| Crystal | System | Method | Remark | Thermochemical threshold at 0 K [eV] |
|---|---|---|---|---|
| the gas-phase ion-pair formation e⁻ + PCl2(hmds) → PCl2⁻ + hmds⁺ (rearranged) + e⁻ | hmds: bis(trimethylsilyl)amido | ωB97M-V//ωB97X-D3(BJ) | not checked against measurements | 7.66 |
| the gas-phase ion-pair formation e⁻ + Ta(NtBu)Br → Ta(NtBu)⁺ + Br⁻ + e⁻ | - | CCSD(T)//ωB97X-D3(BJ) | not checked against measurements; a ground state's spin is unsure | 7.47 |